With r2SCAN, we obtain for tetragonal RaCoAm₂S₅ (space group I4/mcm) an electron occupation of the 3d subshell per cobalt atom of 7.4, a mean energy of the filled cobalt 3d states measured from the Fermi level of -2.75 eV, an electron occupation of the 6d subshell per americium atom of 2.0, an electron occupation of the 5f subshell per americium atom of 6.4, a mean energy of the filled americium 5f states measured from the Fermi level of -0.80 eV and an electron occupation of the 3p subshell per sulfur atom of 4.8. With r2SCAN, we obtain for orthorhombic TlSrVO₄ (space group P2₁2₁2₁) an electron occupation of the 6s subshell per thallium atom of 1.8, an occupied Tl 6s band center relative to the valence band maximum of -2.81 eV, an electron occupation of the 6p subshell per thallium atom of 0.6, an occupied Tl 6p band center relative to the valence band maximum of -2.73 eV, an electron occupation of the 3d subshell per vanadium atom of 3.0 and an occupied V 3d band center relative to the valence band maximum of -3.29 eV.